Simulation summary

Task: estimate the rev-vdW-DF2 result for the band of the O-H stretch of weakly hydrogen-bonded OH bonded to Hf and Si (one mode per cell) at the reacting site after the step O-Hf(OMe)3* + H2S → O-Hf(OMe)2(SH)* + MeOH (earlier: Hf(OMe)4 monomer binds at O-H and loses OMe as MeOH) on α-cristobalite SiO2(101) with a single-silanol density of 4.9 nm⁻² (A_cell = 1.6 nm²) (remark: not checked against measurements; the product may have lower forms).
Answer: IR intensity per cell with the field normal to the surface 15 km/mol